{"compound": "CsLuCl2Br2", "space_group": "R3m", "system": "at 1.5 GPa", "method": "DFT (PBEsol)", "remark": "doubtful", "hole mass (harmonic mean over directions) [m_e]": 1.725}
{"compound": "CH3N3O2Se", "space_group": "P-1", "system": "biaxially strained by -0.8% in the (010) plane", "method": "r2SCAN+D3(BJ)", "remark": "doubtful", "hole mass (harmonic mean over directions) [m_e]": 3.655}
{"compound": "Na2TlInBr4", "space_group": "Imma", "method": "DFT (PBEsol)", "remark": "doubtful", "hole mass (harmonic mean over directions) [m_e]": 1.755}
{"compound": "GeIn2MgN4", "space_group": "I-42m", "method": "DFT (r2SCAN)", "hole mass (harmonic mean over directions) [m_e]": 0.338, "shear modulus (Hill average) [GPa]": 69.93, "Young's modulus (Hill average) [GPa]": 181.4, "elastic constant C11 [GPa]": 210.9, "elastic constant C12 [GPa]": 113.8}